{"compound": "NiRu2", "space_group": "C2/m", "system": "ε_biax = -1% in the (001) plane", "method": "MACE-MPA-0 (machine-learned potential)", "strain energy per atom [meV per atom]": 3.948, "half-trace of the in-plane stress tensor (compression negative) [GPa]": -4.995}
{"compound": "27R-SiC", "system": "ε_biax = -2.4% in the (0001) plane", "method": "EDIP (force field)", "strain energy per atom [meV per atom]": 19.72, "half-trace of the in-plane stress tensor (compression negative) [GPa]": -13.07}
{"compound": "Ga3N2P", "space_group": "P3m1", "system": "ε_biax = -1.2% in the (0001) plane", "method": "PET-OMAD-S (machine-learned potential)", "strain energy per atom [meV per atom]": 3.300, "half-trace of the in-plane stress tensor (compression negative) [GPa]": -3.150}
{"compound": "InCu2ScO4", "space_group": "P-3m1", "system": "under uniaxial strain of -1% in the [1-100] direction", "method": "MACE-MPA-0+D3(BJ) (machine-learned potential)", "strain energy per atom [meV per atom]": 0.632, "stress along the uniaxial loading direction (positive for tension) [GPa]": -1.517}
{"compound": "greenockite (CdS)", "system": "ε_biax = -2.4% in the (0001) plane", "method": "PET-MAD-S 1.6+D3(BJ) (machine-learned potential)", "strain energy per atom [meV per atom]": 8.090, "half-trace of the in-plane stress tensor (compression negative) [GPa]": -2.137}
{"compound": "Pb4SSe3", "space_group": "R-3m", "system": "-1% uniaxial strain along [11-20]", "method": "PBEsol", "strain energy per atom [meV per atom]": 0.525, "stress along the uniaxial loading direction (positive for tension) [GPa]": -0.586}
{"compound": "WTe2", "system": "sheet, +3% biaxial strain in its plane", "method": "SCAN", "strain energy per atom [meV per atom]": 21.07, "average in-plane stress σ2D (+ tensile, − compressive) [N/m]": 3.034}
{"compound": "CrTiN2", "space_group": "P4/mmm", "system": "(110) plane strained biaxially by +2.4%, remaining dimensions unchanged", "method": "MACE-MPA-0 (machine-learned potential)", "strain energy per atom [meV per atom]": 13.56, "half-trace of the in-plane stress tensor (compression negative) [GPa]": 9.267}
{"compound": "Sr2TiNbO6", "space_group": "P4/mmm", "system": "-3% biaxial strain in the (001) plane", "method": "PBE", "strain energy per atom [meV per atom]": 30.36, "half-trace of the in-plane stress tensor (compression negative) [GPa]": -13.13}
{"compound": "Ba2Zr2N3F3", "space_group": "P4mm", "system": "-1.5% biaxial strain in the (001) plane", "method": "PBE", "strain energy per atom [meV per atom]": 5.029, "half-trace of the in-plane stress tensor (compression negative) [GPa]": -3.014}
{"compound": "GeSiO4", "space_group": "C2", "system": "under uniaxial strain of -1.5% in the [100] direction", "method": "PBE", "strain energy per atom [meV per atom]": 0.710, "stress along the uniaxial loading direction (positive for tension) [GPa]": -0.841}
{"compound": "cubic AlP", "system": "ε_biax = +2.4% in the (110) plane", "method": "TPSS", "strain energy per atom [meV per atom]": 12.97, "half-trace of the in-plane stress tensor (compression negative) [GPa]": 4.117}